DFT results

Formula & Symmetry & Theory & Result & expt. \\
\hline
La₃Au₄Ga₂ & C2/m, #12 & r2SCAN & D(EF) with spin-orbit interaction 0.71 per eV per atom & - \\
SrCuBi & P6̄m2, #187 & r²SCAN+rVV10 & D(EF) with spin-orbit interaction 0.23 per eV per atom & - \\
Ag₄Au₂In₃ & P1̄, #2 & r2SCAN & D(EF) with spin-orbit interaction 0.27 per eV per atom & - \\
Er3Pt2Ga9 & Immm & r2SCAN & D(EF) with spin-orbit interaction 0.27 per eV per atom & - \\
Ba12MgAu5 & Immm & r2SCAN & D(EF) with spin-orbit interaction 0.88 per eV per atom & - \\
Ce₂PaHfN₄ & P2/m, #10 & r2SCAN & D(EF) with spin-orbit interaction 0.64 per eV per atom & - \\
La₂Cu₂Au & C2/m, #12 & r2SCAN & D(EF) with spin-orbit interaction 0.75 per eV per atom & - \\
TbOsGa3 & Pm-3m & r2SCAN & D(EF) with spin-orbit interaction 0.40 per eV per atom & - \\
LaIr₂Al₂ & P4/nmm, #129 & r2SCAN & D(EF) with spin-orbit interaction 0.44 per eV per atom; cohesive energy with SOC 5.71 eV atom⁻¹ & - \\
CoPtSi4 & R-3m & r2SCAN & D(EF) with spin-orbit interaction 0.17 per eV per atom; cohesive energy with SOC 5.16 eV atom⁻¹ & - \\
LaCuAu₁₁ & C2/m, #12 & r2SCAN & D(EF) with spin-orbit interaction 0.31 per eV per atom & - \\
Zr₄SnC₂Se & P6̄m2, #187 & r2SCAN & D(EF) with spin-orbit interaction 0.37 per eV per atom & - \\
Eu₂Pt₃Sn₅ & Cmc2₁, #36 & r2SCAN & D(EF) with spin-orbit interaction 0.70 per eV per atom & - \\
CeUZn₂Sb₂O₂ & P4mm, #99 & r2SCAN & D(EF) with spin-orbit interaction 0.09 per eV per atom & - \\
TaNb₅ & Cmmm, #65 & r2SCAN & D(EF) with spin-orbit interaction 1.42 per eV per atom; cohesive energy with SOC 6.55 eV atom⁻¹ & - \\
Ra₂OsO₄ & I4/mmm, #139 & r2SCAN & D(EF) with spin-orbit interaction 0.19 per eV per atom & - \\
Fe₄RhPt & Cmmm, #65 & r2SCAN & D(EF) with spin-orbit interaction 0.68 per eV per atom; cohesive energy with SOC 5.01 eV atom⁻¹ & - \\
Y₅IrAg₄ & P4/mmm, #123 & r2SCAN & D(EF) with spin-orbit interaction 0.66 per eV per atom & - \\
BaRhSb₂ & Cmcm, #63 & r²SCAN+rVV10 & D(EF) with spin-orbit interaction 0.44 per eV per atom & - \\
Hf3TaRh2 & P4/mmm & r2SCAN & D(EF) with spin-orbit interaction 0.58 per eV per atom; cohesive energy with SOC 6.63 eV atom⁻¹ & - \\
Nb₆VSn & Cmmm, #65 & r2SCAN & D(EF) with spin-orbit interaction 0.84 per eV per atom & - \\
Hf6CuBi2 & P-62m & r2SCAN & D(EF) with spin-orbit interaction 0.64 per eV per atom & - \\
MnAu6In & P4/mmm & r2SCAN & D(EF) with spin-orbit interaction 0.36 per eV per atom & - \\
MgAu₂Ga₃ & Immm, #71 & r2SCAN & D(EF) with spin-orbit interaction 0.26 per eV per atom & - \\
In₄SnGeSe₈ & R3m, #160 & r²SCAN+rVV10 & D(EF) with spin-orbit interaction 0.26 per eV per atom & - \\
FeIrPt₂ & Cmmm, #65 & r2SCAN & D(EF) with spin-orbit interaction 0.79 per eV per atom; cohesive energy with SOC 5.48 eV atom⁻¹ & - \\
LaRhPdSn₂ & P2₁/m, #11 & r2SCAN & D(EF) with spin-orbit interaction 0.57 per eV per atom & - \\
MgAu₃ & P6₃/mmc, #194 & r2SCAN & D(EF) with spin-orbit interaction 0.26 per eV per atom & - \\
Hf4SnS8 & R-3m & r2SCAN & D(EF) with spin-orbit interaction 0.35 per eV per atom & - \\
Pd₅Pt & C2/m, #12 & r2SCAN & D(EF) with spin-orbit interaction 1.66 per eV per atom & - \\
WMo & Imma & r2SCAN & D(EF) with spin-orbit interaction 0.44 per eV per atom & - \\
platinum (Pt) & I4/mmm, #139 & r2SCAN & D(EF) with spin-orbit interaction 1.01 per eV per atom; cohesive energy with SOC 5.05 eV atom⁻¹ & Pt (Fm-3m): cohesive energy 565.7 kJ/mol (heat of sublimation) \\